DFT results

Ba1 Ga2 Mg5 (Immm) was studied in DFT (r2SCAN), where its density equals 3.30 g/cm³, its energy above competing phases equals -18 meV/atom, its cohesive energy equals 2.30 eV/atom and its states at Fermi level equals 0.40 per eV per atom.

Ge1 Zr1 (Fm3̄m) was studied in DFT (r2SCAN), where its density equals 6.65 g/cm³, its cohesive energy equals 5.63 eV/atom and its states at Fermi level equals 0.198 per eV per atom.

Within DFT (r2SCAN), Zr48IrSi15 (P1) is found to have a density of 6.26 g/cm³, an energy above competing phases of 32 meV/atom, a cohesive energy of 6.06 eV/atom and a states at Fermi level of 0.96 per eV per atom.

Within r2SCAN+rVV10, BiMoO4 (P21/c) is found to have a density of 7.57 g/cm³, an energy above competing phases of 54 meV/atom and a cohesive energy of 5.16 eV/atom.